Calculated properties

crystal, space group, functional, remark, m_e* [m_e]
AlNbO4, "I4_1md, no. 109", DFT-r2SCAN, -, 2.00
ScLuO3, "P-6m2, no. 187", r²SCAN+D3(BJ), -, 0.47
H2Pb2Se2BrCl, Cm, rVV10, -, 0.55
Mg6S5Se, "C2/m, no. 12", DFT-PBEsol, doubtful, 0.33
CsYSe2, R-3m, r²SCAN-L, -, 0.50
AuGaSe2O8, "C2/m, no. 12", HSE12s, -, 0.47
LuInSb2O8, "Cm, no. 8", r²SCAN+D3(BJ)-ATM, -, 0.34
NaGaSi, "P6_3/mmc, no. 194", rSCAN, -, 0.40